Calculated properties

Mn6Te5S (space group R3), -0.8% uniaxial strain along [11-20] / r2SCAN+rVV10 / magnetization M 0.0 Bohr magnetons per atom
Co4Ag3Al (space group #8) / LDA / magnetization M 0.7 Bohr magnetons per atom
SnCu3O4 (space group #7) / BEEF-vdW / magnetization M 0.1 Bohr magnetons per atom
PuF3 (space group #194), uniaxial strain ∥ [11-20]: +0.8% / HSE06 / magnetization M 1.2 Bohr magnetons per atom